Compound  Space group  System  Theory  Result  measured
VIr2Rh  P4/mmm, tetragonal  -  hybrid DFT (HSE06)  volume 13.5 Å3/atom  -
Sr2AgO2I  R-3m, rhombohedral  -  hybrid DFT (HSE06)  calculated band-gap energy 3.80 eV  -
CsGeSbBr6  P312, trigonal  -  DFT (LDA)  shear modulus (VRH average) 2.60 GPa; polycrystalline Young's modulus (Hill) 7.11 GPa; elastic modulus C11 25.01 GPa; elastic modulus C12 18.93 GPa; elastic modulus C13 12.16 GPa  -
Ga2SiS  I-42d, tetragonal  -  hybrid DFT (HSE06)  calculated band-gap energy 2.09 eV  -
zircon-type ZrSiO4  -  (110) in-plane biaxial strain of +1.5%  r2SCAN+D3(BJ)  lowest q = 0 optical phonon frequency ν_opt (minus sign if imaginary) 141.6 1/cm; average electronic part of the relative permittivity 3.898; long-wavelength refractive index n_∞ averaged over polarisation directions 1.974  unstrained ZrSiO4 (zircon, I41/amd): electronic permittivity = 3.84 (at optical frequencies, approximate), refractive index = 1.95 (average)
SrYAu2Ga2  P-3m1, trigonal  -  BLYP  formation enthalpy -0.81 eV atom⁻¹  -
In2SeS  P2/m  -  DFT (LDA)  hole effective mass (harmonic mean over directions) 0.577 m_0  -
ScZrGe  P4/nmm, tetragonal  -  DFT (r2SCAN)  a-axis length 4.070 Å; c 7.552 Å; crystallographic density D_x 5.542 g/cm3; mean distance to the closest neighbouring atom 2.835 Å  -